Simulation summary

Formula & Case & Theory & Remark & Result \\
\hline
cyclo-C(CHCH$_2$)CHCHCHCH adsorbed on Ru(0001) & - & rev-vdW-DF2 & this method missed its lab check & formation energy (against CH4(g) and H2(g)) 4.73 eV \\
F occupying the oxygen site in underdense a-InGaZnO$_4$ (ρ = 5.53 g cm⁻³) & original site bonds O–Ga 1.86 Å, O–Zn 1.96 Å, O–In 2.11 Å, E$_F$ = E$_{CBM}$, chemical potentials from ½F$_2$ and ½O$_2$ & HSE06 (relaxed in HSE06) & a learned potential made the glass; not checked against measurements; one site in one model & formation energy (charge +1) -0.78 eV \\